Sc2Ga3 [Fdd2] by DFT-r2SCAN => average Bader volume per Sc atom 12.3 Å³, average Bader volume per Ga atom 22.3 Å³